Calculated properties

PBEsol run on tetragonal K2NbBr4I2 (#139) finished: density of states within about 0.2 eV of the Fermi energy = 0.918 states/eV per atom
HSE06 run on cubic ordered Mg0.25Cd0.75Te (#221) finished: density of states within about 0.2 eV of the Fermi energy = 0.193 states/eV per atom
HISS run on Ti2TaV3C4 (P-3m1) (remark: doubtful: the cell isn't fully relaxed) finished: density of states within about 0.2 eV of the Fermi energy = 0.275 states/eV per atom, spin polarization near EF = 17.30 %, largest single-site spin moment (m_max) = 1.339 μ_B
r2SCAN run on Co3NiAl2 (Cm), +1.6% biaxial strain in the (100) plane, other dimensions held finished: density of states within about 0.2 eV of the Fermi energy = 0.598 states/eV per atom, spin polarization near EF = -41.70 %, largest single-site spin moment (m_max) = 1.681 μ_B, strain energy Es = 5.374 meV per atom, average in-plane normal stress (+ tensile, − compressive) = 4.621 GPa
r2SCAN+D3(BJ) run on tetragonal LaAu2Li2 (#139), under biaxial strain of +0.8% in the (001) plane finished: density of states within about 0.2 eV of the Fermi energy = 0.455 states/eV per atom
LDA run on hexagonal arsenic monoselenide (AsSe) (#194), at 4.5 GPa (remark: doubtful) finished: density of states within about 0.2 eV of the Fermi energy = 0.521 states/eV per atom
LDA run on monoclinic SnGe2S4Te2 (#8) finished: density of states within about 0.2 eV of the Fermi energy = 0.226 states/eV per atom
r2SCAN run on trigonal sodium titanium disulfide (NaTiS2) (#164), at 5 GPa finished: density of states within about 0.2 eV of the Fermi energy = 0.566 states/eV per atom, mean carrier speed at the Fermi energy = 3.342 10⁵ m/s
HLE17 run on cubic Rb2WBr6 (#225), cell parameters taken from Rb2UBr6 finished: density of states within about 0.2 eV of the Fermi energy = 1.614 states/eV per atom
WC run on tetragonal Zr6In2N (#123) finished: density of states within about 0.2 eV of the Fermi energy = 1.015 states/eV per atom
GAM run on HfV3Al2C2 (P3m1), on the lattice of HfV3In2C2 finished: density of states within about 0.2 eV of the Fermi energy = 0.642 states/eV per atom
SOGGA run on monoclinic Tl2RuCl2Br4 (#12), under biaxial strain of -2.25% in the (010) plane finished: density of states within about 0.2 eV of the Fermi energy = 0.534 states/eV per atom, spin polarization near EF = -78.16 %, largest single-site spin moment (m_max) = 1.242 μ_B, strain energy Es = 2.774 meV per atom, average in-plane normal stress (+ tensile, − compressive) = -0.680 GPa